First-principles data

CH3CH2CH2C* → CH3CH2CHC* + H* on Ru(10-15)
functional: rev-vdW-DF2
C-H distance in the transition state (breaking bond): 1.59 Å
magnitude of the transition state's imaginary frequency (rigid slab): 863 cm-1
net Bader charge on the adsorbate in the transition state: -0.57 e
zero-point correction to the forward barrier: -0.13 eV